Calculated properties

r²SCAN predicts that Al1 Ga1 Ir1 (F-43m, no. 216) has a formation energy of -0.61 eV/atom.
r²SCAN predicts that NaCaC2N (Pm) has a formation energy of -0.42 eV/atom.
r²SCAN gives inverse perovskite Eu3SnO a formation energy of -1.74 eV/atom.
r2SCAN+U predicts that Fe1 O4 V1 (Cc, no. 9) has a formation energy of -2.01 eV/atom. As measured, Fe1 O4 V1 (P-1) has a formation enthalpy of -277.72 kcal/mol (298 K).
r²SCAN gives Cu1 O2 Pd1 (I4122, no. 98) a formation energy of -0.71 eV/atom.
r2SCAN+U predicts that CaNiSi2O6 clinopyroxene has a formation energy of -2.88 eV/atom.
GGA-PBE predicts that Bi1 F6 Na1 (R-3, no. 148) has a formation energy of -2.17 eV/atom.
r²SCAN predicts that O8 Tl1 V3 (P21/m, no. 11) has a formation energy of -2.34 eV/atom.
r²SCAN gives Mg1 Pd3 Si1 Sr1 (P-6m2, no. 187) a formation energy of -0.70 eV/atom.
r²SCAN gives La1 Pt2 Sn2 (P21/m, no. 11) a formation energy of -0.84 eV/atom.
r2SCAN+U predicts that Cr1 H2 Mn1 O4 (Cc, no. 9) has a formation energy of -1.79 eV/atom.
PBE+D3 predicts that C1 Cl1 N1 Se1 (Pnma, no. 62) has a formation energy of 0.32 eV/atom.
PBE+U gives NiTeO4 (I41md) a formation energy of -1.24 eV/atom.
r²SCAN predicts that Ta2RhIrSn2 (I-42d) has a formation energy of -0.57 eV/atom.
r²SCAN gives Nb2VCoP2 (Pmc21) a formation energy of -0.88 eV/atom.
r2SCAN+rVV10 predicts that K1 S3 Tl5 (P31m, no. 157) has a formation energy of -0.56 eV/atom.
r²SCAN gives Mo2 Ni3 Si1 (R-3m, no. 166) a formation energy of -0.35 eV/atom.
r²SCAN predicts that Co1 Ge1 Mg1 Ni5 (Immm, no. 71) has a formation energy of -0.08 eV/atom.
r²SCAN predicts that O13 Th5 Y2 (P1, no. 1) has a formation energy of -4.04 eV/atom.
GGA-PBE gives Li2(BF4)F (I41/amd) a formation energy of -2.93 eV/atom.
r²SCAN gives Ca1 Ga1 H6 Na1 (Pc, no. 7) (nonmagnetic calculation) a formation energy of -0.23 eV/atom.
r2SCAN+U predicts that Cr1 Na1 O4 Tc1 (Pm, no. 6) has a formation energy of -2.04 eV/atom.
GGA-PBE predicts that O3 Os1 Ta4 V1 (Amm2, no. 38) has a formation energy of -1.36 eV/atom.
r²SCAN gives Al1 La3 (Pm-3m, no. 221) a formation energy of -0.22 eV/atom.
HSE gives Ba1 H3 Na1 Pd1 (P63/mmc, no. 194) a formation energy of -0.51 eV/atom.
r²SCAN gives Ag3 Ni1 O5 Sb1 (C2/m, no. 12) a formation energy of -0.87 eV/atom.
r²SCAN predicts that F7 Rb3 Zn2 (R3m, no. 160) has a formation energy of -2.68 eV/atom.
r²SCAN gives Ge1 Li2 Zn1 (P63/mmc, no. 194) a formation energy of -0.39 eV/atom.
r2SCAN+rVV10 predicts that Cs2(OH)2·H2O (Pmm2, no. 25) has a formation energy of -1.35 eV/atom.
r²SCAN predicts that YBeSi (I-4m2) has a formation energy of -0.61 eV/atom.
r²SCAN gives TmAuIn (P-62m) a formation energy of -0.86 eV/atom.
r2SCAN+U predicts that CoInO3 (P63mc) has a formation energy of -1.47 eV/atom.